Calculated properties

Crystal  Space group  Theory  Calculated distance of the quasiparticle gap (G₀W₀ with SOC) from 1.7 eV [eV]
cubic Cs$_{2}$PtI$_{6}$ (cesium platinum iodide)  No. 225  derived from G0W0 from r2SCAN (with r2SCAN's spin-orbit coupling added)  0.06
orthorhombic Cs$_{2}$InBiH$_{2}$  No. 44  derived from G0W0 from r2SCAN (with r2SCAN's spin-orbit coupling added)  0.21
monoclinic Ba$_{3}$Zn$_{2}$As$_{2}$O$_{2}$  No. 12  derived from G0W0 from r2SCAN (with r2SCAN's spin-orbit coupling added)  0.26
3C-gallium phosphide  -  derived from G0W0 from r2SCAN (with r2SCAN's spin-orbit coupling added)  0.69